| crystal | space group | theory | computed lowest direct bandgap [eV] |
|---|---|---|---|
| KPd2Te3 | R-3m | HSE | 0.42 |
| Rb2LuInF6 | R-3 | HSE | 4.67 |